Simulation summary

| Crystal | Space group | System | Functional | Result |
|---|---|---|---|---|
| Co1 Mo1 Rh2(100) | I4/mmm | 7.5 Å slab | r2SCAN meta-GGA | surface formation energy 2.88 J/m^2 |
| CsScMnBr6 | P312 | (11-20) surface, 3.4 Å film | DFT (PBEsol) | VBM depth below vacuum 5.52 eV |